- Sc4Mn4Si7 (I4/mmm): r2SCAN energy lowering from the most stable collinear to a spiral spin structure 0.0 meV per magnetic atom, spin-spiral rotation angle per unit length 0 ° per nm, departure from collinearity between the closest mutually rotated neighbouring moments in the spiral 0.00 deg
- MoAuAsS (R3m): r2SCAN+rVV10 cell volume per atom 17.6 Å³ per atom
- ordered Sr2Hf0.5Ti0.5O4 (Cmmm): r2SCAN incompressibility 136 GPa
- MgMnPd2 (Pmma): r2SCAN decomposition energy (negative if stable) 107 meV per atom, density of states at the Fermi level 0.31 per eV per atom
- TiNb2O6 (P321): r2SCAN magnetic moment 0.22 μB/atom
- Y2Si (Pmma): r2SCAN (remark: the magnetic order is undecided) magnetic moment 0.03 μB/atom
- Ca3ZnCoO6 (C2/c): PBEsol+DMFT at 600 K, paramagnetic largest unscreened (instantaneous) local moment along one axis within DMFT 1.61 μB, max. long-lived local moment m_z (DMFT, PM phase) 1.10 μB, paramagnetic bandgap E_g calculated with DMFT 0.3 eV
- BaCuGaP2 (P21/c): HSE06 calculated E_gap 0.78 eV